Calculated properties

When gaseous FeBr(CO)3 (name: bromotricarbonyliron) is calculated with ωB97X-D3(BJ) (remark: a ground state's spin is unsure), the ∠(C–Fe–C)_max is 173 °.